DFT results

r2SCAN gives Hg on Hf's site in monoclinic HfO2 (P21/c) (net spin 0 μB at charge 0 and 1 μB at charge -1) (remark: a lower electronic state was found; one vibration describes it poorly; the host also self-traps holes; such barriers missed their lab check, and real ones can be far lower) a classical thermal barrier for hole capture from the 1D configuration-coordinate model, starting charge state -1 of 0.05 eV.